First-principles data

With Stillinger-Weber (force field), we obtain for ZnCd3S2Se2 (space group Pm, monoclinic) a mixing enthalpy with respect to R3m Zn2SSe and R3m Cd2SSe of 21.25 meV atom⁻¹.